| Compound | Symmetry | Case | Theory | Remark | Result |
|---|---|---|---|---|---|
| ordered Hg₀.₄Mg₀.₆S₀.₂Te₀.₄Se₀.₄ | Pm | - | MACE-MPA-0 (machine-learned potential) | - | volume 30.7 Å3/atom |
| Al₃C | R3̄m | Ge-on-Al substitution (12-fold site), 1 in every 21 substituted | AM05 | - | near-Fermi-level density of states (DOS, window half-width ≈ 0.4 eV) 0.229 states/eV per atom |
| ordered Cs₁.₅Na₁.₅As | R3̄m | neutral Cs monovacancy (13-fold site), 32-atom supercell, referenced to the pure elements | r2SCAN | - | energy of formation 1.47 eV |
| AgCuF6 | R-3 | Zn substituting for Cu, 1 in 4 | PET-OMat-S (machine-learned potential) | - | substitution energy -1.64 eV |
| Ga₂HgS₂Se₂ | P1 | neutral Ga monovacancy (site 1 of 2), 35-atom supercell, referenced to the pure elements | MACE-MPA-0 (machine-learned potential) | - | energy of formation 3.60 eV |
| Pb₆S₅Te | C2/m | (010) surface, 12.8 Å thin film | r2SCAN | - | calculated energy band gap 1.44 eV |
| Sc4CuC2Sb | P-6m2 | In substituting for Sb, 1 in 4 | optPBE-vdW | doubtful: it includes the strain energy of another functional's geometry | substitution energy 0.55 eV |
| Pb2SeO4F2 | C2/c | (110) surface, 8.7 Å film | PBEsol | - | calculated lowest direct bandgap 3.269 eV |
| ordered Mg₀.₂Zn₀.₈S₀.₈Te₀.₂ | R3m | (112̄0) surface, 3.9 Å thin film | HISS | - | electron affinity 2.67 eV |
| Mg2Au3Ag4 | C2/m | - | HSE12s+SOC | - | calculated energy band gap 0.00 eV |
| AlGa₂Ni₃ | P3̄m1 | (112̄0) surface, 8.1 Å thin film | BLYP | doubtful: it includes the strain energy of another functional's geometry | surface formation energy 0.48 J m⁻² |
| In₂BaAs₂ | P2/m | Ge-on-As substitution (site 2 of 4), 1 in every 16 substituted | rev-vdW-DF2 | - | calculated ε(lowest unoccupied) − ε(highest occupied) 0.000 eV |
| Ca2Ni3GaSi4 | C222 | Ag substituting for Ni (4-fold site), 1 in 9 | PBEsol | doubtful: it relaxed to a cell whose proportions differ from the given one's by over 8% | substitution energy 0.57 eV |
| Al₆Ag₆Y₂La | Fmmm | - | r²SCAN+D3(BJ)-ATM | doubtful: it includes the strain energy of another functional's geometry | E_form -0.32 eV/atom |
| TiFeCuAl | F-43m | - | EAM (force field) | - | wavenumber of the lowest-lying optical phonon at the Brillouin zone centre (negative if imaginary) 184.1 cm-1 |
| CoAg2Al2 | I4mm | (110) surface, 14.6 Å film | PBEsol | - | net magnetic moment μ 0.06 Bohr magnetons per atom |
| Nb₅TiC₂As₂ | Amm2 | - | r2SCAN | - | Ti–neighbour distance averaged over the 2 closest atoms 2.083 Å |
| PbCd₂GeP₄ | I4̄ | - | PBEsol | - | volume 24.2 Å3/atom |
| CoIrW₆ | Pm3̄ | Au-on-Ir substitution, 1 in every 4 substituted | PBEsol | - | substitution energy 1.49 eV |
| Mo₂WSe₄Te₂ | Cm | two-dimensional crystal, layer count 1 | r²SCAN+D3(BJ) | doubtful | electron affinity 4.13 eV |
| Ni₂HfSi₂ | I4/mmm | - | r²SCAN-L | - | near-Fermi-level density of states (DOS, window half-width ≈ 0.4 eV) 0.545 states/eV per atom |
| AlInZnZr | Pmmm | Ag-on-In substitution, 1 in every 8 substituted | MACE-MPA-0 (machine-learned potential) | - | substitution energy 0.02 eV |
| ZrCuCsSe₃ | Cmcm | neutral Cs monovacancy, 36-atom supercell | r2SCAN | - | mean outward displacement of first-shell atoms from the defect site -0.027 Å; maximum host-atom displacement 0.216 Å |
| GaTi | I4₁/amd | - | HSE06 | - | calculated energy band gap 0.00 eV |
| Sn₂VS₆ | R3̄ | two-dimensional crystal, thickness of 2 layers | r2SCAN | - | near-Fermi-level density of states (DOS, window half-width ≈ 0.2 eV) 0.292 states/eV per atom |
| 4H-tin disulfide | - | Cd-on-Sn substitution, 1 in every 18 substituted | r²SCAN+rVV10 | - | substitution energy 2.19 eV |
| InPd₄Y₅ | P4/mmm | - | PBEsol | - | near-Fermi-level density of states (DOS, window half-width ≈ 0.2 eV) 0.623 states/eV per atom |
| Ca4Bi2O | I4/mmm | As substituting for Bi, 1 in 10 | r2SCAN | - | lattice parameter along the a axis 4.708 Å; unit-cell edge length c 16.52 Å; mean dopant-site bond length (CN = 9) 3.197 Å; ΔV_atom/V_atom -1.142 % |
| TiVO4 | I41md | - | PBEsol+SOC | - | near-Fermi-level density of states (DOS, window half-width ≈ 0.4 eV) 0.330 states/eV per atom; maximum spin magnetic moment on a single atom 0.960 μ_B; largest magnitude of the atomic orbital moment μ_L 0.022 μ_B |
| K₈BC₇ | C222 | small pair separation | r²SCAN+rVV10 | - | calculated ε(lowest unoccupied) − ε(highest occupied) 0.795 eV |
| Al₂PdTi₃ | Cmmm | - | r²SCAN+SOC | - | near-Fermi-level density of states (DOS, window half-width ≈ 0.4 eV) 0.934 states/eV per atom |
| SrCoGe2 | R-3m | - | PET-OMat-S (machine-learned potential) | - | volume 20.3 Å3/atom |